When beryllium fluoride (BeF2) (space group #180) is calculated with DFT-PBEsol, the computed energy band gap is 8.12 eV.
We ran PET-OMat-S (machine-learned potential) on the (10-10) surface of TiFeS2 (space group P-3m1) (11.6 Å film) and found that its surface energy σ is 0.48 J/m².